* Y$_{4}$Al$_{2}$O (1 0 0) [I4/mmm, no. 139], thickness t = 4.5 Å: LDA calculated energy gap 0.0 eV
* CaNb$_{2}$O$_{6}$ (0 1 0) [C2/m, no. 12], thickness t = 7.6 Å: SG4 calculated energy gap 3.7 eV
* Sn$_{2}$BiSbSe$_{6}$ [R3, no. 146]: HSE06+D3(BJ) calculated energy gap 0.4 eV
* Ca$_{3}$PdGa$_{3}$Sn$_{2}$ [P$\bar{6}$2m, no. 189]: optB88-vdW calculated energy gap 0.0 eV